Simulation summary

According to PET-OMAD-S (machine-learned potential), AgW2O6 [#225] has a B0 of 235 GPa.

At the DFT-PBEsol level, YSc2F9 [#65] shows a B0 of 89 GPa.